Computed values

Crystal; Symmetry; Case; Theory; Remark; Result
V3Mo2Pd; No. 123; neutral Mo antisite on the vanadium site (Mo_{V}) (next to 4 Mo, 4 Pd and 6 V), 24 atoms/cell; hybrid DFT (HSE06); -; DOS within ~0.4 eV of E_F 0.646 states/eV per atom
Au8Cu4Bi; C2/m; -; SG4; -; DOS within ~0.4 eV of E_F 0.372 states/eV per atom
SrAg2Si2; No. 139; neutral Ag antisite on the Si site (Ag_{Si}), 25 atoms/cell; DFT (r2SCAN); -; DOS within ~0.4 eV of E_F 0.305 states/eV per atom
HfRuGa5; P4/mmm; -; r²SCAN+SOC; -; DOS within ~0.4 eV of E_F 0.337 states/eV per atom
Ag5Cu3; No. 25; Li-for-Cu substitution (Li_{Cu}) (site 2 of 2), 1 out of 12; DFT (PBEsol); -; DOS within ~0.4 eV of E_F 0.277 states/eV per atom
Ni3CuAl4; Im-3m; -; SG4; -; DOS within ~0.4 eV of E_F 0.347 states/eV per atom
Pd2Cu3; C2/m; Li substituting for Pd, 1 in 12; DFT (PBEsol); -; DOS within ~0.4 eV of E_F 0.397 states/eV per atom
ordered V2Ge0.5Si0.5N; No. 187; neutral vanadium vacancy (Vac_{V}) (site 2 of 2), 32 atoms/cell; DFT (PBEsol); -; DOS within ~0.4 eV of E_F 0.704 states/eV per atom
Sr3Pd2Al9; No. 71; Sn-for-Al substitution (Sn_{Al}) (4-fold site), Sn doping level: 11.1%; OFR2; -; DOS within ~0.4 eV of E_F 0.398 states/eV per atom
Mg4IrRhSn2; No. 187; neutral Rh antisite on the Mg site (Rh_{Mg}) (next to 1 Ir, 4 Mg, 3 Rh and 3 Sn), 32 atoms/cell; DFT (r2SCAN); -; DOS within ~0.4 eV of E_F 0.408 states/eV per atom
Ru2AgNi3; No. 6; -; hybrid DFT (HSE06); -; "DOS within ~0.4 eV of E_F 0.355 states/eV per atom; spin polarization near the Fermi level -35.56 %; largest single-site spin moment (m_max) 1.966 μ_B"
NiCu2Zn3; P-3m1; Ag substituting for Cu (site 3 of 3), 1 in 12; hybrid DFT (HSE06); -; DOS within ~0.4 eV of E_F 0.265 states/eV per atom
MnCo3Al2; No. 164; -; DFT (PBEsol); -; "DOS within ~0.4 eV of E_F 0.607 states/eV per atom; spin polarization near the Fermi level 57.38 %; largest single-site spin moment (m_max) 2.666 μ_B"
tetragonal rutile VO2; -; Rh-for-vanadium substitution (Rh_{V}), 1 out of 8; DFT (PBEsol); -; "DOS within ~0.4 eV of E_F 0.501 states/eV per atom; spin polarization near the Fermi level 60.64 %; total spin magnetic moment of the cell 5.451 μ_B; largest single-site spin moment (m_max) 0.785 μ_B"
Ca2AgAuPb4; No. 115; -; DFT (r2SCAN); -; "DOS within ~0.4 eV of E_F 0.439 states/eV per atom; mixing energy relative to CaAgPb2 and CaAuPb2 in the P4/nmm structure -3.480 meV per atom"
MgPd7As2Te2; No. 139; -; optB88-vdW; -; DOS within ~0.4 eV of E_F 0.413 states/eV per atom
Rh7Pt5; No. 12; Fe-for-Rh substitution (Fe_{Rh}) (next to 5 Pt and 7 Rh), 1 out of 21; hybrid DFT (HSE06); -; "DOS within ~0.4 eV of E_F 0.596 states/eV per atom; spin polarization near the Fermi level -35.86 %; total spin magnetic moment of the cell 39.61 μ_B; largest single-site spin moment (m_max) 3.685 μ_B"
TiPtAl5; No. 123; -; hybrid DFT (HSE06); -; DOS within ~0.4 eV of E_F 0.361 states/eV per atom
Pd2Si; P31m; Rh substituting for Pd (4-fold site), 1 in 18; DFT (PBEsol); -; DOS within ~0.4 eV of E_F 0.268 states/eV per atom
MgScZn3; No. 11; neutral native Sc interstitial (Sc_{i}), 40 atoms/cell; DFT (PBEsol); -; DOS within ~0.4 eV of E_F 0.537 states/eV per atom
RuRh7; No. 225; neutral O interstitial (O_{i}), 32 atoms/cell; HSE12; -; DOS within ~0.4 eV of E_F 0.759 states/eV per atom
Ag15In4Sb; No. 123; neutral In vacancy (V_{In}) (site 2 of 2), 40 atoms/cell; MS-B86bl; -; DOS within ~0.4 eV of E_F 0.294 states/eV per atom
SrCaGa4; F-43m; Na substituting for Sr, 12.5% Na; DFT (PBEsol); doubtful: the k-mesh, or the interpolation on it, may be too coarse; DOS within ~0.4 eV of E_F 0.526 states/eV per atom
cubic perovskite BaNbO3; Pm-3m; -; r²SCAN+rVV10; -; DOS within ~0.4 eV of E_F 0.249 states/eV per atom
Zr2Ni4GaSb; No. 164; neutral Sb vacancy (V_{Sb}), 32 atoms/cell; hybrid DFT (HSE06); -; DOS within ~0.4 eV of E_F 0.396 states/eV per atom
CaPtAl; No. 62; -; r²SCAN+D3(BJ)-ATM+SOC; -; DOS within ~0.4 eV of E_F 0.476 states/eV per atom
Sc2Co3Si; No. 194; In-for-Si substitution (In_{Si}), 1 out of 6; rev-vdW-DF2; -; DOS within ~0.4 eV of E_F 1.013 states/eV per atom
Sr2Rh3PdGe4; No. 115; neutral Rh vacancy (V_{Rh}) (5-fold site), 30 atoms/cell; hybrid DFT (HSE06); -; DOS within ~0.4 eV of E_F 0.480 states/eV per atom
L12 NbRu3; No. 221; Au-for-Ru substitution (Au_{Ru}), 1 out of 24; optB86b-vdW; -; DOS within ~0.4 eV of E_F 1.050 states/eV per atom
NbAsSe; No. 71; -; DFT (LDA); -; DOS within ~0.4 eV of E_F 0.652 states/eV per atom
La2AgCu3Al4; No. 115; -; r²SCAN+SOC; -; DOS within ~0.4 eV of E_F 0.597 states/eV per atom
Hf3AuCu2Zn3; No. 157; Sc-for-Hf substitution (Sc_{Hf}), 1 out of 9; DFT (r2SCAN); -; DOS within ~0.4 eV of E_F 0.543 states/eV per atom